Simulation summary

[r2SCAN] amorphous indium gallium zinc oxide with an atomic ratio of In:Ga:Zn = 1:4:1, 102 O atoms, defect-free, quenched sample 8 (remark: not checked against measurements; a learned potential made the glass): mean O 1s core-level binding-energy shift in the initial-state approximation for the 14 sites coordinated by 2 Ga and 1 Zn, referenced to the mean of all O sites = -0.07 eV, mean O 1s core-level binding-energy shift in the initial-state approximation for the 25 sites bonded to 3 Ga, with respect to the mean of all O sites = 0.16 eV, mean O 1s core-level binding-energy shift in the initial-state approximation for the 5 sites coordinated by 3 Ga and 1 Zn, referenced to the mean of all O sites = 0.20 eV, mean O 1s core-level binding-energy shift in the initial-state approximation for the 4 sites coordinated by 2 In and 1 Ga, referenced to the mean of all O sites = -0.10 eV, mean O 1s core-level binding-energy shift in the initial-state approximation for the 3 sites coordinated by 2 In and 2 Ga, referenced to the mean of all O sites = 0.10 eV, mean O 1s core-level binding-energy shift in the initial-state approximation for the 22 sites coordinated by 1 In and 2 Ga, referenced to the mean of all O sites = -0.09 eV